We ran LDA on a (010)-oriented surface of PdBiSb [P1̄, triclinic] (10.9 Å thick layer) and found that its work function is 4.48 eV.
When C_Ge⁰ in Si₂CGe [R3m, rhombohedral] (28-atom supercell, +0.5% in-plane biaxial strain, (0001)-oriented in the ordered crystal's frame) is calculated with GFN1-xTB (tight binding), the density of states within about 0.4 eV of the Fermi level is 0.101 states/eV per atom.
When Hf2ZrTi4N7 [I4mm] is calculated with PET-OMat-S (machine-learned potential), the elastic constant C44 is 111.4 GPa.
When a (112̄0)-oriented surface of RuIrSi₄ [R3̄m, rhombohedral] (4.0 Å thick layer) is calculated with PBE, the work function is 4.72 eV.